Si42C10O64 model of amorphous silicon oxycarbide containing 9 at.% carbon and no hydrogen, one Ar atom
functional: transition-state theory on r2SCAN+rVV10
remark: not checked against measurements; the glass is a bond-switching model; uncertain by an order of magnitude or more; a real film may be far more permeable; in some cells the top is approximate, as no saddle converged
dilute-gas permeability at 200 °C (log10 of the value in mol/(m s Pa), median of 5 cells): -23.9
dilute-gas permeability at 400 °C (log10 of the value in mol/(m s Pa), median of 5 cells): -21.0
dilute-gas permeability at 900 °C (log10 of the value in mol/(m s Pa), median of 5 cells): -18.0

low-density non-crystalline SiO2, one CO molecule
functional: transition-state theory on PBE0-D3(BJ) on r2SCAN+rVV10 geometries
remark: not checked against measurements; the glass is a bond-switching model; uncertain by an order of magnitude or more; a real film may be far more permeable
dilute-gas permeability at 25 °C (log10 of the value in mol/(m s Pa), median of 5 cells): -13.7
dilute-gas permeability at 200 °C (log10 of the value in mol/(m s Pa), median of 5 cells): -13.9
dilute-gas permeability at 400 °C (log10 of the value in mol/(m s Pa), median of 5 cells): -13.9
dilute-gas permeability at 900 °C (log10 of the value in mol/(m s Pa), median of 5 cells): -13.9

organosilicate glass (SiCOH) with CH3/Si = 1 (Si22C22O33H66 model), one H2O molecule
functional: transition-state theory on r2SCAN+rVV10
remark: not checked against measurements; the glass is a bond-switching model; uncertain by an order of magnitude or more; a real film may be far more permeable; in some cells a lower path may be missing
dilute-gas permeability at 200 °C (log10 of the value in mol/(m s Pa), median of 5 cells): -13.9
dilute-gas permeability at 400 °C (log10 of the value in mol/(m s Pa), median of 5 cells): -14.1

amorphous sp²-bonded BN, one He atom, at one cell's bottleneck, in a ring of 8 B and 8 N atoms, centred 2.03 Å from the nearest atom of the undisturbed glass, closest contact He to B 2.17 Å
functional: transition-state theory on r2SCAN+rVV10
remark: not checked against measurements; the glass is a bond-switching model; uncertain by an order of magnitude or more; a real film may be far more permeable
common logarithm of that cell's permeation coefficient in mol/(m s Pa) for a dilute gas at 25 °C: -20.3
common logarithm of that cell's permeation coefficient in mol/(m s Pa) for a dilute gas at 200 °C: -17.6
common logarithm of that cell's permeation coefficient in mol/(m s Pa) for a dilute gas at 400 °C: -16.3

amorphous SiCN:H dielectric whose H atomic fraction is 21% (represented by Si46N32C26H28), one Xe atom, in the ring of 10 Si, 5 C and 5 N atoms forming one cell's bottleneck, centered 1.66 Å from the closest atom of the undeformed glass, with a closest contact of 2.37 Å between Xe and H
functional: transition-state theory on r2SCAN+rVV10
remark: not checked against measurements; the glass is a bond-switching model; counted from a lower form of the glass; uncertain by an order of magnitude or more; a real film may be far more permeable
common logarithm of that cell's permeation coefficient in mol/(m s Pa) for a dilute gas at 25 °C: -81.2
common logarithm of that cell's permeation coefficient in mol/(m s Pa) for a dilute gas at 200 °C: -56.6
common logarithm of that cell's permeation coefficient in mol/(m s Pa) for a dilute gas at 400 °C: -44.2

SiBCN (amorphous, 8 at% H, model formula Si28B24N54C8H10), one triplet O2 molecule
functional: transition-state theory on r2SCAN+rVV10
remark: not checked against measurements; the glass is a bond-switching model; the search can miss sites where the gas takes an electron or reacts; for the intact gas, which may also react with the glass; may be too low, as a cell with no path isn't counted; uncertain by an order of magnitude or more; a real film may be far more permeable; in some cells another electronic state may be lower, or the gas reacts beyond the saddle, or counted from a lower form of the glass, or the gas is partly an ion, which semilocal DFT favours, or some of the gas's spin passes to the glass
dilute-gas permeability at 200 °C (log10 of the value in mol/(m s Pa), median of 4 cells): -27.0
dilute-gas permeability at 400 °C (log10 of the value in mol/(m s Pa), median of 4 cells): -23.5

fluorinated silica glass (SiOF) at 7 at.% F (simulated as Si36F8O68), one Cl2 molecule
functional: transition-state theory on PBE0-D3(BJ) on r2SCAN+rVV10 geometries
remark: not checked against measurements; the glass is a bond-switching model; uncertain by an order of magnitude or more; a real film may be far more permeable
dilute-gas permeability at 200 °C (log10 of the value in mol/(m s Pa), median of 5 cells): -27.7
dilute-gas permeability at 400 °C (log10 of the value in mol/(m s Pa), median of 5 cells): -24.2
dilute-gas permeability at 900 °C (log10 of the value in mol/(m s Pa), median of 5 cells): -20.6

B- and P-doped silica glass with B:P:Si = 3:2:14 (simulated as Si28B6P4O75), one H2O molecule, at the limiting constriction of one cell, ringed by 7 Si, 1 B, 3 P and 11 O atoms, centre 2.12 Å from the nearest atom of the unperturbed matrix, nearest contact H–O at 1.80 Å
functional: transition-state theory on r2SCAN+rVV10
remark: not checked against measurements; the glass is a bond-switching model; uncertain by an order of magnitude or more; a real film may be far more permeable
common logarithm of that cell's permeation coefficient in mol/(m s Pa) for a dilute gas at 200 °C: -14.8
common logarithm of that cell's permeation coefficient in mol/(m s Pa) for a dilute gas at 400 °C: -14.9
common logarithm of that cell's permeation coefficient in mol/(m s Pa) for a dilute gas at 900 °C: -14.9

organosilicate glass (SiCOH) with two methyl groups to three Si (modelled as Si27C18O45H54), one HF molecule, at one cell's bottleneck, centred 1.94 Å from the nearest atom of the undisturbed glass, closest contact H to O 2.08 Å
functional: transition-state theory on r2SCAN+rVV10
remark: not checked against measurements; the glass is a bond-switching model; one of the path's saddles is unconfirmed, so the barrier may be too low; a lower path may be missing; uncertain by an order of magnitude or more; a real film may be far more permeable
common logarithm of that cell's permeation coefficient in mol/(m s Pa) for a dilute gas at 200 °C: -12.2
common logarithm of that cell's permeation coefficient in mol/(m s Pa) for a dilute gas at 400 °C: -12.6

Ta2O5 glass, one H2 molecule
functional: transition-state theory on r2SCAN+rVV10
remark: not checked against measurements; a learned potential made the glass; uncertain by an order of magnitude or more; a real film may be far more permeable; in some cells a lower path may be missing, or the top is approximate, as no saddle converged
dilute-gas permeability at 25 °C (log10 of the value in mol/(m s Pa), median of 5 cells): -33.8
dilute-gas permeability at 200 °C (log10 of the value in mol/(m s Pa), median of 5 cells): -26.4
dilute-gas permeability at 400 °C (log10 of the value in mol/(m s Pa), median of 5 cells): -22.6

organosilicate glass (SiCOH) with CH2 as a quarter of its bridges (modelled as Si32C16O48H32), one Kr atom
functional: transition-state theory on rev-vdW-DF2 on r2SCAN+rVV10 geometries
remark: not checked against measurements; the glass is a bond-switching model; may hold only below about 10^5 Pa; uncertain by an order of magnitude or more; a real film may be far more permeable
dilute-gas permeability at 25 °C (log10 of the value in mol/(m s Pa), median of 5 cells): -32.3

P2O5-SiO2 glass with an atomic ratio Si:P of 8:1 (model composition Si32P4O74), one Ne atom
functional: transition-state theory on r2SCAN on r2SCAN+rVV10 geometries
remark: not checked against measurements; the glass is a bond-switching model; uncertain by an order of magnitude or more; a real film may be far more permeable; in some cells the top is approximate, as no saddle converged
dilute-gas permeability at 25 °C (log10 of the value in mol/(m s Pa), median of 5 cells): -20.5
dilute-gas permeability at 200 °C (log10 of the value in mol/(m s Pa), median of 5 cells): -18.0
dilute-gas permeability at 400 °C (log10 of the value in mol/(m s Pa), median of 5 cells): -16.8
dilute-gas permeability at 900 °C (log10 of the value in mol/(m s Pa), median of 5 cells): -15.4